Formula & Case & Method & Remark & Peak cross-section of the O K-edge absorption (1st of 4 peaks) [Mb] & Peak cross-section of the O K-edge absorption (2nd of 4 peaks) [Mb] & Peak cross-section of the O K-edge absorption (3rd of 4 peaks) [Mb] & Peak cross-section of the O K-edge absorption (4th of 4 peaks) [Mb] \\
\hline
am-InGaZnO4 & O atom (neighbours Zn at 1.91 Å (which has 4 O), Zn at 2.06 Å (5 O), In at 2.09 Å (5 O), In at 2.28 Å (6 O)), quenched sample no. 6, free of defects, convolved with a 1 eV broadening function, energies calibrated on the observed peak of ZnO & r²SCAN with a full core hole & not checked against measurements; a learned potential made the glass & 1.13 & 0.61 & 0.64 & 0.64 \\